Crystal; Method; Remark; Result
KTaO3/NaTaO3 heterojunction, pseudomorphic on SrTiO3(001); a dielectric-dependent hybrid with spin–orbit coupling; -; "valence band discontinuity ΔEv (positive if higher in KTaO3) 0.120 eV; calculated band gap of KTaO3 3.854 eV; calculated band gap of NaTaO3 4.452 eV"
LaScO3/Ba0.5Ca0.5SnO3 heterojunction, pseudomorphic on LaScO3(001); a dielectric-dependent hybrid with spin–orbit coupling; -; "valence band discontinuity ΔEv (positive if higher in LaScO3) 0.677 eV; calculated band gap of LaScO3 6.168 eV; calculated band gap of Ba0.5Ca0.5SnO3 3.963 eV"
β-AlGaO3/β-Al1.5Ga0.5O3 heterojunction, pseudomorphic on β-Al1.5Ga0.5O3(001); a dielectric-dependent hybrid with spin–orbit coupling; this method failed a lab check: barrier for holes; valence band discontinuity ΔEv (positive if higher in β-AlGaO3) 0.165 eV
NaTa0.25Nb0.75O3/KNbO3 heterojunction, pseudomorphic on SrTiO3(001); a dielectric-dependent hybrid with spin–orbit coupling; -; "valence band discontinuity ΔEv (positive if higher in NaTa0.25Nb0.75O3) -0.136 eV; calculated band gap of NaTa0.25Nb0.75O3 3.614 eV; calculated band gap of KNbO3 2.983 eV"
BaZrO3/BaZr0.25Sn0.75O3 heterojunction, pseudomorphic on BaZrO3(001); a dielectric-dependent hybrid with spin–orbit coupling; -; "valence band discontinuity ΔEv (positive if higher in BaZrO3) 0.129 eV; calculated band gap of BaZrO3 5.163 eV; calculated band gap of BaZr0.25Sn0.75O3 4.414 eV"
SrZrO3/PbZrO3 heterojunction, pseudomorphic on BiSc0.25In0.75O3(001); a dielectric-dependent hybrid with spin–orbit coupling; -; "valence band discontinuity ΔEv (positive if higher in SrZrO3) -1.327 eV; calculated band gap of SrZrO3 5.915 eV; calculated band gap of PbZrO3 3.494 eV"
SrSnO3/Sr0.5Pb0.5HfO3 on Sr0.5Pb0.5HfO3(001); a dielectric-dependent hybrid with spin–orbit coupling; -; "valence band discontinuity ΔEv (positive if higher in SrSnO3) -1.340 eV; calculated band gap of SrSnO3 4.061 eV; calculated band gap of Sr0.5Pb0.5HfO3 4.271 eV"
KNb0.75Sb0.25O3/LaScO3 heterojunction, pseudomorphic on GdScO3(001); a dielectric-dependent hybrid with spin–orbit coupling; -; "valence band discontinuity ΔEv (positive if higher in KNb0.75Sb0.25O3) -0.398 eV; calculated band gap of KNb0.75Sb0.25O3 3.253 eV; calculated band gap of LaScO3 6.209 eV"
La0.5Bi0.5Al0.75Sc0.25O3/LaAlO3 on La0.5Bi0.5Al0.75Sc0.25O3(001); a dielectric-dependent hybrid with spin–orbit coupling; -; "valence band discontinuity ΔEv (positive if higher in La0.5Bi0.5Al0.75Sc0.25O3) 0.293 eV; calculated band gap of La0.5Bi0.5Al0.75Sc0.25O3 3.940 eV; calculated band gap of LaAlO3 5.487 eV"
β-Al0.5Ga1.5O3/β-Al1.25Ga0.75O3 on β-Al0.25Ga1.75O3(−201); a dielectric-dependent hybrid with spin–orbit coupling; this method failed a lab check: barrier for holes; valence band discontinuity ΔEv (positive if higher in β-Al0.5Ga1.5O3) 0.248 eV
SrZrO3/YInO3 heterojunction, pseudomorphic on SrZrO3(001); a dielectric-dependent hybrid with spin–orbit coupling; -; "valence band discontinuity ΔEv (positive if higher in SrZrO3) -0.704 eV; calculated band gap of SrZrO3 5.925 eV; calculated band gap of YInO3 4.627 eV"
BaTiO3/BaZr0.5Ti0.5O3 heterojunction, pseudomorphic on BaTiO3(001); a dielectric-dependent hybrid with spin–orbit coupling; -; "valence band discontinuity ΔEv (positive if higher in BaTiO3) 0.442 eV; calculated band gap of BaTiO3 3.187 eV; calculated band gap of BaZr0.5Ti0.5O3 4.117 eV"
Hg0.0625Mg0.9375Se0.625Te0.375/Al0.625Ga0.375P0.0625Sb0.9375 on GaSb(110); HSE06 with spin–orbit coupling; -; "valence band discontinuity ΔEv (positive if higher in Hg0.0625Mg0.9375Se0.625Te0.375) -1.551 eV; calculated band gap of Hg0.0625Mg0.9375Se0.625Te0.375 2.663 eV; calculated band gap of Al0.625Ga0.375P0.0625Sb0.9375 1.327 eV"
SrTiO3/AgNbO3 heterojunction, pseudomorphic on SrTiO3(001); a dielectric-dependent hybrid with spin–orbit coupling; -; "valence band discontinuity ΔEv (positive if higher in SrTiO3) -0.602 eV; calculated band gap of SrTiO3 3.447 eV; calculated band gap of AgNbO3 2.178 eV"
YScO3/LaGaO3 heterojunction, pseudomorphic on SrTiO3(001); a dielectric-dependent hybrid with spin–orbit coupling; -; "valence band discontinuity ΔEv (positive if higher in YScO3) 0.049 eV; calculated band gap of YScO3 6.835 eV; calculated band gap of LaGaO3 5.777 eV"
KTaO3/KNbO3 heterojunction, pseudomorphic on LaGaO3(001); a dielectric-dependent hybrid with spin–orbit coupling; -; "valence band discontinuity ΔEv (positive if higher in KTaO3) -0.198 eV; calculated band gap of KTaO3 3.861 eV; calculated band gap of KNbO3 2.989 eV"
K0.5Na0.5NbO3/PbTi0.75Ge0.25O3 heterojunction, pseudomorphic on PbTi0.75Ge0.25O3(001); a dielectric-dependent hybrid with spin–orbit coupling; -; "valence band discontinuity ΔEv (positive if higher in K0.5Na0.5NbO3) -0.980 eV; calculated band gap of K0.5Na0.5NbO3 3.105 eV; calculated band gap of PbTi0.75Ge0.25O3 2.546 eV"
β-Al0.5Ga1.5O3/β-Al0.75In0.25GaO3 on β-Ga2O3(001); a dielectric-dependent hybrid with spin–orbit coupling; this method failed a lab check: barrier for holes; valence band discontinuity ΔEv (positive if higher in β-Al0.5Ga1.5O3) 0.054 eV
CdS0.6875Se0.0625Te0.25/GaSb heterojunction, pseudomorphic on GaSb(110); HSE06 with spin–orbit coupling; -; "valence band discontinuity ΔEv (positive if higher in CdS0.6875Se0.0625Te0.25) -1.358 eV; calculated band gap of CdS0.6875Se0.0625Te0.25 1.368 eV; calculated band gap of GaSb 0.593 eV"
Al0.625Ga0.375N/In0.0625Al0.375Ga0.5625N heterojunction, pseudomorphic on GaN(0001); HSE06 with spin–orbit coupling; this method failed a lab check: barrier for holes; valence band discontinuity ΔEv (positive if higher in Al0.625Ga0.375N) -0.158 eV
β-Al0.25Ga1.75O3/β-AlIn0.5Ga0.5O3 heterojunction, pseudomorphic on β-Ga2O3(−201); a dielectric-dependent hybrid with spin–orbit coupling; this method failed a lab check: barrier for holes; valence band discontinuity ΔEv (positive if higher in β-Al0.25Ga1.75O3) -0.251 eV
β-Al1.5In0.25Ga0.25O3/β-Al0.75Ga1.25O3 heterojunction, pseudomorphic on β-Ga2O3(001); a dielectric-dependent hybrid with spin–orbit coupling; this method failed a lab check: barrier for holes; valence band discontinuity ΔEv (positive if higher in β-Al1.5In0.25Ga0.25O3) -0.256 eV
Si0.03125Ge0.96875/Al0.625Ga0.375P0.75Sb0.25 on ZnS0.625Te0.375(110); HSE06 with spin–orbit coupling; -; "valence band discontinuity ΔEv (positive if higher in Si0.03125Ge0.96875) 0.792 eV; calculated band gap of Si0.03125Ge0.96875 0.742 eV; calculated band gap of Al0.625Ga0.375P0.75Sb0.25 1.578 eV"
In0.4375Al0.5Ga0.0625As0.1875P0.0625Sb0.75/In0.25Al0.25Ga0.5P0.25Sb0.75 heterojunction, pseudomorphic on GaSb(110); HSE06 with spin–orbit coupling; -; "valence band discontinuity ΔEv (positive if higher in In0.4375Al0.5Ga0.0625As0.1875P0.0625Sb0.75) -0.027 eV; calculated band gap of In0.25Al0.25Ga0.5P0.25Sb0.75 0.705 eV"